We ran HSE06 on cubic LuNi<sub>6</sub>Se<sub>8</sub> (lutetium nickel selenide) (Fm-3m) and found that its enthalpy of formation is -0.54 eV atom⁻¹.
We ran PBEsol on Au7AgCuSn3 (Imm2) and found that its enthalpy of formation is -0.05 eV atom⁻¹.
When orthorhombic TaNbSe (tantalum niobium selenide) (Imma) is calculated with r²SCAN+D3(BJ), the enthalpy of formation is -0.58 eV atom⁻¹.
When orthorhombic Sc<sub>4</sub>Sb<sub>3</sub>Se (Cmmm) is calculated with HSE06 (remark: doubtful: it includes the strain energy of another functional's geometry), the enthalpy of formation is -1.29 eV atom⁻¹.
When TeSe (P1) is calculated with r²SCAN (remark: doubtful: it relaxed to a cell whose proportions differ from the given one's by over 8%), the enthalpy of formation is -0.01 eV atom⁻¹.
We ran r²SCAN on monoclinic La<sub>8</sub>Al<sub>2</sub>Sb<sub>2</sub>SeS<sub>3</sub> (C2/m) and found that its enthalpy of formation is -1.58 eV atom⁻¹.
We ran MACE-MPA-0 (machine-learned potential) on Mn3Fe4Co (P2/m) and found that its enthalpy of formation is 0.06 eV atom⁻¹.
We ran LDA on triclinic BaSrY<sub>2</sub>O<sub>5</sub> (barium strontium yttrium oxide) (P-1) (P-1 atomic arrangement with 100% mixed pairs) (remark: doubtful: it includes the strain energy of another functional's geometry) and found that its enthalpy of formation is -3.52 eV atom⁻¹.
When tetragonal Na<sub>2</sub>ZnSnSe<sub>4</sub> (sodium zinc tin selenide) (I-42m) (I-42m atomic arrangement with 33% mixed pairs) is calculated with r²SCAN, the enthalpy of formation is -0.82 eV atom⁻¹.
When monoclinic Cu<sub>2</sub>HfS<sub>2</sub>Se (C2/m) is calculated with PBEsol, the enthalpy of formation is -0.85 eV atom⁻¹.
When hexagonal Sc<sub>4</sub>InC<sub>2</sub>Pb (P-6m2) is calculated with LAK (remark: doubtful: it includes the strain energy of another functional's geometry), the enthalpy of formation is -0.63 eV atom⁻¹.
When orthorhombic Pd<sub>6</sub>AlSb (palladium aluminum antimonide) (Cmmm) is calculated with HSE06 (remark: doubtful: it includes the strain energy of another functional's geometry), the enthalpy of formation is -0.69 eV atom⁻¹.
We ran PBEsol on tetragonal Li<sub>2</sub>CAs<sub>2</sub> (I4/mmm) and found that its enthalpy of formation is 0.27 eV atom⁻¹.
When TlSe-type InGaSe<sub>2</sub> is calculated with r²SCAN, the enthalpy of formation is -0.59 eV atom⁻¹.
When orthorhombic AlGaS<sub>2</sub>Te (Pmm2) is calculated with HSE06, the enthalpy of formation is -0.84 eV atom⁻¹.
When hexagonal RbTlSc<sub>2</sub>Te<sub>4</sub> (rubidium thallium scandium telluride) (P-6m2) is calculated with HSE06, the enthalpy of formation is -1.27 eV atom⁻¹.
We ran PET-OMAD-S (machine-learned potential) on cubic Zn<sub>2</sub>Si (zinc silicide) (Fm-3m) and found that its enthalpy of formation is 0.10 eV atom⁻¹.
We ran BEEF-vdW on rhombohedral LaZnPS (R-3m) and found that its enthalpy of formation is -1.23 eV atom⁻¹.
We ran vdW-DF-cx on trigonal W<sub>2</sub>S<sub>3</sub>Se (P3m1) (remark: doubtful: it includes the strain energy of another functional's geometry) and found that its enthalpy of formation is -0.88 eV atom⁻¹.
When tetragonal TiAlPt<sub>10</sub>P<sub>2</sub> (titanium aluminum platinum phosphide) (I4/mmm) is calculated with optPBE-vdW, the enthalpy of formation is -0.60 eV atom⁻¹.
When cubic double perovskite barium zinc tungstate is calculated with WC (remark: doubtful: it includes the strain energy of another functional's geometry), the enthalpy of formation is -2.52 eV atom⁻¹.
When Mn2Zr2CSi2 (I4/mmm) is calculated with r²SCAN (remark: doubtful), the enthalpy of formation is -0.65 eV atom⁻¹.
When trigonal barium nitride (P-3m1) is calculated with PET-OMat-S (machine-learned potential), the enthalpy of formation is -0.39 eV atom⁻¹. Experiment gives Ba3N2 (phase not stated) a formation enthalpy of -86.9 kcal/mol (298 K).
When tetragonal MnNi<sub>6</sub>In intermetallic (P4/mmm) is calculated with rSCAN (remark: doubtful: it includes the strain energy of another functional's geometry), the enthalpy of formation is -0.12 eV atom⁻¹.